Computed values

Crystal; Space group; Case; measured; Theory; Result
NiAs-type TiAs; -; +1.6% equibiaxial strain in (0001); unstrained TiAs (β, NiAs type, P63/mmc): a = 3.64, c = 6.15 Å; GGA-PBEsol; "length of lattice vector a 3.670 Å; length of lattice vector c 5.974 Å; mass per unit volume 5.853 g/cm3; mean distance to the closest neighbouring atom 2.592 Å; shortest As–neighbor distance in the first coordination shell 2.592 Å; maximum distance from As to its first-shell neighbors 2.592 Å"
tetragonal LiH2N; P-421m; -; LiH2N (I-4): density = 1.178 g/cm³ (290.65 K); PBE+D3(BJ); "mass per unit volume 1.368 g/cm3; mean distance to the closest neighbouring atom 1.291 Å; length of lattice vector a 3.580 Å; length of lattice vector c 4.349 Å; shortest Li nearest-neighbor distance 2.067 Å"